Calculated properties

cubic Al₃GaP₄ [P4̄3m, cubic], Ir on the Al site (Ir_{Al}), ordered alloy; r2SCAN with HSE06 band edges (remark: a charge may not be stable); lowest value of q among the stable charge states -2 e
monoclinic HfO₂ [P2₁/c, monoclinic], Ti on the Hf site complexed with interstitial N (Ti_{Hf}–Nᵢ), total magnetization (μB): 0 for q = +3, 1 for q = +2, metastable minimum for q = +2; hybrid DFT (HSE06) (remark: it has rearranged away from the named sites; such barriers missed their lab check, and real ones can be far lower); Marcus barrier for electron capture in charge state +3 0.49 eV
the reactant complex of the gas-phase abstraction Ta((CH3)3CN)(N(CH3)2)3 + OH → Ta(CH3C(CH2)(CH3)N)(N(CH3)2)3 + H2O, doublet; ωB97X-D3(BJ); S − S(separated reactants) at 298 K and 1 bar -133.6 J/(mol K); length of the additional Ta-O bond between the two reactants 1.99 Å; Ta-O MBO (additional reactant–reactant bond) 1.02; total Hirshfeld charge of the reactant 1 fragment 0.23 e; net unpaired spin population on the atoms from the first reactant 1.00
HF₂⁻/NH₄⁺ attack on the Si–O bond of Si(NH₂)₂(OH)–OSiH₃ (SiON cluster model) in water, microsolvated by 3 additional H2O, c(preassociated etchant) = 1 mol/L, associative path; LC-ωPBE-D3(BJ)/SMD//B3LYP-D4 (remark: this method missed its lab check); Gibbs free energy change for forming the third intermediate (adduct) from the isolated reactants at 25 °C -68.1 kJ/mol; Gibbs free energy change at 25 °C on going from the separated reactants to transition state 4 (breaking of the Si-O bond) 24.5 kJ/mol; Gibbs free energy change from the separated reactants to the product complex at 25 °C 9.6 kJ/mol
a-SiO₂ at a surface coverage of 4.1 OH/nm², reaction O-H* + O-SnI3* → (O)2SnI2* + HI (later ligand exchange; following O-H* + SnI4 → O-SnI3* + HI; the grafted Sn is bonded to one O of the surface), computational cell spanning 1.45 nm^2; r2SCAN+rVV10 (remark: this method missed its lab check on barriers; one patch of a glass that a learned potential made); activation energy 1.44 eV; backward activation energy from the adsorbed product complex 0.36 eV
CCCH₂CH₂CO/Ir(100); rev-vdW-DF2; smallest bond length between C of the adsorbate and Ir of the surface 2.01 Å; smallest bond length between O of the adsorbate and Ir of the surface 2.13 Å; length of the longest C-C bond within the adsorbed species 1.54 Å; C–O bond length in the adsorbate 1.40 Å
the gas-phase dissociative electron attachment e⁻ + AsMe2(NEt2) → AsMe(NEt2) + CH3⁻; B2GP-PLYP-D3(BJ)//ωB97X-D3(BJ) (remark: not checked against measurements); E_th (thermochemical, 0 K) 2.55 eV
SiBrI(ads) → SiBr(ads) + I(ads) on Si-terminated Mo₅Si₃(110); rev-vdW-DF2 (remark: this method missed its lab check); forward activation barrier from the adsorbed reactant 0.29 eV
SiGe (F-43m) with V on 1.56% of the Ge sites (3.7×10²⁰ cm⁻³), ordered alloy, periodic array of neutral dopants, at the undoped r2SCAN lattice, no spin-orbit coupling; LAK on r2SCAN geometries (remark: not checked against measurements); free holes per dopant 1
gaseous MoCl2(CO), name: carbonyldichloromolybdenum; G0W0@ωB97X-D3(BJ)//ωB97X-D3(BJ) (remark: not checked against measurements; a ground state's spin is unsure); BE of occupied level 1 (levels counted from the highest, degeneracies grouped) 8.8 eV; BE of occupied level 2 (levels counted from the highest, degeneracies grouped) 9.7 eV; BE of occupied level 3 (levels counted from the highest, degeneracies grouped) 10.3 eV; BE of occupied level 4 (levels counted from the highest, degeneracies grouped) 11.6 eV; BE of occupied level 5 (levels counted from the highest, degeneracies grouped) 11.8 eV; BE of occupied level 6 (levels counted from the highest, degeneracies grouped) 11.9 eV
otherwise clean (101̄0)-oriented InN surface, reaction H2(g) + Cl* → H* + HCl(g) (exchange with a surface group; the molecule's H atom bonds to the surface group's Cl atom, and the rest of the molecule stays on the surface) at a surface In atom, N-H at a neighbouring site, 1.61 nm² periodic surface cell; RPBE//r2SCAN+rVV10 (remark: not checked against measurements; the saddle may be that of another motion); activation energy from the adsorbed state 0.93 eV; E_TS relative to separated reactants 1.04 eV; backward barrier from the adsorbed products 0.05 eV; overall reaction barrier, maximum energy rise from any state to a subsequent state, including product desorption 1.05 eV
fluorinated ZnO(101̄0) surface of wurtzite, 11.9 F per nm², F atom (in ClF; bonded to Cl) of reacted ClF3 (split into ClF2 (on O and Zn) and F (on Zn)), surface concentration Γ = 0.75 nm⁻²; r2SCAN+rVV10 (remark: the surface is metastable, as it has a lower form; other products may be lower); bond distance R(F–Cl) 1.66 Å; vertical distance above the highest heavy atom of the adsorbate-free surface 0.1 Å
O dangling bond (backed by two Hf) with F in place of the O near the interface of amorphous HfO2 on monolayer WS2, distance from interface 2 into the amorphous HfO₂: 1.5 Å; r2SCAN+rVV10 (remark: one site in one model; shallow levels aren't counted); stable charge state across the band gap of monolayer WS₂ 0.00 e
amorphous In-Ga-Zn oxide (In:Ga:Zn = 5:1:3), O atom (bonded to 1 In and 3 Zn; 3.88 Å from the defect) at interstitial H (charge -1; as a hydroxyl; nearest metals In at 2.5 Å, In at 2.5 Å, Zn at 2.5 Å, In at 2.6 Å and In at 2.7 Å); DFT (r2SCAN) (remark: not checked against measurements; a learned potential made the glass; it may ionize in a larger cell; metals trap two of the electrons, and in HSE06 such forms are almost never as stable as charge +1; includes a lasting rearrangement of the glass; without the cell's charged background, about 0.2 eV higher per unit of positive charge; with the core hole its sign may differ); O 1s binding energy shift in the initial-state approximation, relative to the O mean in the pristine film 0.04 eV; initial-state O 1s core-level binding energy shift relative to the same atom in the defect-free structure 0.20 eV
an O vacancy with 2 N in place of 2 O beside it near the interface of monoclinic HfO2(001) on amorphous SiO2, 0.2 Å into the monoclinic HfO2 from interface 1; DFT (r2SCAN) (remark: one site in one model; a metastable level in HSE06; involves a charge at which two N have bonded as N2 or its anion; the defect moves or rebonds away from this site; a nearby site is lower; a lower state of another sort isn't counted; includes a wider rearrangement of the stack; the same calculation in HSE06 missed its lab check); ε(+5/+4) − E_VBM (monoclinic HfO₂) 1.71 eV
WO₃ with an amorphous structure, reaction W-O + H2O → W-OH + H-O of one molecule with one W-O bond, at a typical W–O–W linkage of 121°, breaking bond 1.94 Å, target W bonded to 6 O, leaving O to 2 W; r2SCAN+rVV10 (remark: barely checked against measurements; a learned potential made the glass; other bonds change too; its cells are open ones, with large voids; probably about 0.2 eV too low, to judge by coupled cluster on molecules; the search is unsure in glasses with a metal; the highest of 2 saddles; includes the molecule's move from another atom, where it may react more easily; a higher saddle may lie on the way); activation energy E_a from the lowest-energy pre-reaction state at the bond 1.49 eV
aqueous-phase [Ru(C₂H₃O₂)(OH)₃(H₂O)₂], octahedral, triplet, ligand bound by 1 carboxyl O; ligand, in any protonation state: acetate; ωB97M-V/SMD//B3LYP-D4 with no outer waters; highest occupied MO energy -9.700 eV; lowest unoccupied molecular orbital (LUMO) energy (state may be diffuse) -1.152 eV; gas-to-solution transfer energy (continuum solvent model) -120.6 kJ/mol; molecular electric dipole moment 6.75 D
the aqueous cleavage of the Ge-Ge bond of GeH2(GeH3)-GeH3 (a cluster model of germanium) by F⁻, 6 further explicit waters, etchant at 1 mol/L, direct path with no adduct; LC-ωPBE-D3(BJ)/SMD//B3LYP-D4 (remark: this method missed its lab check; ωB97M-V's barriers for Ge and SiGe are far above those from measured etch rates); Gibbs free energy barrier at 25 °C (largest rise from the reactants or any preceding minimum) 157.0 kJ/mol; base-10 logarithm of the per-bond Eyring rate in s⁻¹ at 25 °C and an etchant concentration of 1 mol L⁻¹ -14.7
Ta2AlC [P63/mmc], B migration by the interstitial mechanism, at rest B takes a site of C and pushes that atom out, in the fastest direction, within the (001) plane; r2SCAN + harmonic transition-state theory (remark: not checked against measurements; the lowest interstitial has a host atom off its site, which may take a high barrier to reach; in the undisturbed crystal it would dissolve less, bind to vacancies more strongly and perhaps move faster; most of the impurity would be trapped at vacancies, so a measured diffusivity would be lower; reaching this path from the most stable site may cost more); log₁₀ D (D in m²/s) at 100 °C -25.2; log₁₀ D (D in m²/s) at 400 °C -16.9; log₁₀ D (D in m²/s) at 800 °C -13.1; Arrhenius activation energy E_a of diffusion at 400 °C 1.37 eV; log₁₀[D₀/(m² s⁻¹)] at 400 °C -6.7
amorphous Ga-Zn-O with Ga:Zn = 2:1, O atom (neighbours Ga at 1.82 Å (which has 4 O), Ga at 1.88 Å (4 O), Zn at 1.99 Å (4 O)), defect-free, melt-quenched sample 6, broadened by 1 eV, energy scale aligned to the experimental peak of ZnO; r2SCAN with a full core hole (remark: such values missed their lab check; a learned potential made the glass); oxygen K-edge photoabsorption onset (defined by σ reaching 0.25 Mb) 532.43 eV; absorption-weighted mean photon energy ⟨E⟩ at the O K edge from 528 to 548 eV 539.33 eV; location of the 1st of 3 maxima in the O K-edge absorption cross-section 533.7 eV; O K-edge NEXAFS peak energy (2nd peak out of 3) 539.9 eV; photon energy at the 3rd of 3 O K-edge absorption maxima 542.4 eV
amorphous In-Ga oxide (In:Ga = 1:1), O atom (bonded to 1 In and 2 Ga; 3.45 Å from the defect) at an O vacancy holding two H (charge 0; as two H on metals; the missing O was bonded to 2 In and 2 Ga; nearest metals Ga at 2.2 Å, Ga at 2.2 Å, In at 2.3 Å, In at 2.8 Å and In at 3.4 Å); DFT (r2SCAN) (remark: not checked against measurements; a learned potential made the glass; with the core hole its sign may differ); O 1s binding energy shift in the initial-state approximation, relative to the O mean in the pristine film -0.39 eV; initial-state O 1s core-level binding energy shift relative to the same atom in the defect-free structure 0.09 eV
cubic GaP [F4̄3m, cubic], nickel interstitial at the P-core 90-degree Shockley partial, Burgers vector 1/6⟨112⟩, line along ⟨110⟩, glide plane (111), core structure: glide set, with the double-period reconstruction, one defect per 15.4 Å of line; dielectric-dependent r2SCAN hybrid on r2SCAN geometries (remark: the same calculation in r2SCAN missed its lab check in Si; includes the potential of a charged line, which depends on the cell); defect–dislocation interaction energy at E_F = E_g/2 above the VBM, attraction counted as positive, charge -2 at the core and 0 in bulk 1.38 eV
a-InGaZnO₄ at a low density of 4.75 g/cm³, metal atom (of those within 4 Å) whose 1s level changes most at interstitial H (charge +1); HSE06 on r2SCAN geometries (remark: such values missed their lab check; a learned potential made the glass; some sites aren't minima in HSE06; some sites include a lasting rearrangement of the glass); ⁶⁷Zn QCC magnitude (C_Q), avg. of 12 sites where the metal is Zn 36.9 MHz; smallest absolute ⁶⁷Zn NQCC (C_Q) of 12 sites with Zn in that position 9.7 MHz; ⁶⁷Zn C_Q magnitude (max of 12 Zn sites) 56.6 MHz; 1σ spread in the magnitude of C_Q(⁶⁷Zn) across 12 Zn sites 16.9 MHz; mean abs(C_Q) of ⁶⁷Zn over 5 sites coordinated by 3 O 51.0 MHz
RhCl(PF₃) + GeH₄ → RhH(GeH₃)Cl(PF₃) (gas phase, oxidative addition); PW6B95-D3(BJ)//ωB97X-D3(BJ) (remark: the same calculation in ωB97M-V missed its lab check on transition metals' reaction enthalpies); reaction enthalpy ΔH_r (298 K) -168.8 kJ/mol
2H-MoS2 [P63/mmc], P on S's site next to a vacancy of Mo, 2H polytype, at the measured lattice, charge -3, C1 but nearly Cs symmetry; DFT-PBEsol (remark: the structure may be metastable in r2SCAN); length of the defect's P-S bond 2.087 Å
wurtzite Al₀.₆₇Sc₀.₃₃N(0001) thin-film capacitor with its top and bottom Mo(110) electrodes shorted together, 8 cation planes thick, ordered alloy with zigzag chains of the rarer cation, bcc Mo strained to fit the film, abrupt single-domain model, with 1/3 N added for each outermost cation at its top interface, polarized toward the top interface; r2SCAN+rVV10 (remark: not checked against measurements); P_z(mid-film structure) − P_z(layered hexagonal) at zero field 109.4 μC/cm2; electric flux density at the center of the film 110.9 μC/cm2; out-of-plane strain at the film centre with respect to bulk constrained to the same in-plane lattice 0.5 %; avg. out-of-plane polar cation–anion offset (bulk) 0.50 Å
polar o-HfO₂ with 6.25% of the cations replaced by Sc and 1.56% of the O sites left vacant as compensation, (111) thin film, in-plane biaxial strain -3%, one Hf₃₀Sc₂O₆₃ quasirandom supercell, homogeneous ferroelectric switching along the Pbcm path in which O²⁻ penetrates the cation planes; HSE06 on r2SCAN+rVV10 geometries; calculated energy gap (at the transition state) 4.7 eV
Ta5N6 [P63/mcm], O migration by the interstitial mechanism, at the highest saddle for diffusion along [001], O next to 1 N and 2 Ta; DFT (r2SCAN) (remark: the real crystal is probably full of vacancies, unlike this ideal one); vibrational quantum of O for the lower of two modes orthogonal to the reaction coordinate (rigid host) 60 meV; higher vibrational energy ħω of O perpendicular to the migration path (host atoms fixed) 72 meV
fluorine at the Σ27 (115)[11̄0] symmetric tilt grain boundary in fcc Cu, substitutional (Cu replaced), solute loading 3.01 atoms per nm²; LAK + Landauer transport (remark: the same calculation in r2SCAN missed its lab check on pure metals' clean boundaries; may depend on the cell's size; the solute changed the boundary's structure; may not be converged; the boundary changed form in its last relaxation); ΔRA relative to the clean boundary 0.228 fΩ m²; resistance–area product (RA) 0.352 fΩ m²; mean electron reflection probability 28.4 %; G/A (Landauer) 0.8068 ×10¹⁵ S/m²
gaseous MoF5(NiPr2), name: (diisopropylamido)pentafluoromolybdenum; G0W0@ωB97X-D3(BJ)//ωB97X-D3(BJ) (remark: not checked against measurements); BE of occupied level 7 (levels counted from the highest, degeneracies grouped) 13.7 eV; BE of occupied level 8 (levels counted from the highest, degeneracies grouped) 13.8 eV; BE of occupied level 9 (levels counted from the highest, degeneracies grouped) 14.0 eV; BE of occupied level 10 (levels counted from the highest, degeneracies grouped) 14.3 eV; BE of occupied level 11 (levels counted from the highest, degeneracies grouped) 14.4 eV; BE of occupied level 12 (levels counted from the highest, degeneracies grouped) 14.6 eV
gas-phase ligand exchange Cu(dmap)2 + Al(CH3)3 → Cu(dmap)(CH3) + Al(dmap)(CH3)2, dmap: 1-dimethylamino-2-propoxide; PBE0-D3(BJ)//ωB97X-D3(BJ) (remark: not checked against measurements); reaction enthalpy ΔH_r (298 K) -67.4 kJ/mol
Si, substitutional As impurity complexed with interstitial N (As_{Si}–Nᵢ), spin magnetic moments of 1 and 0 μB in charge states +1 and 0, respectively; DD-r2SCAN (remark: one charge is never the lowest (negative U); such values missed their lab check); effective harmonic phonon energy of the q = +1 potential energy curve in the +1/0 configuration coordinate diagram 19 meV; relaxation energy in charge state 0, from the equilibrium geometry of charge state +1 0.44 eV; electron–phonon coupling strength (Huang–Rhys factor) in charge state 0, from the geometry of charge state +1 14; effective harmonic phonon energy of the q = 0 potential energy curve in the +1/0 configuration coordinate diagram 31 meV; emission linewidth at 0 K for electron capture by the +1 charge state 0.23 eV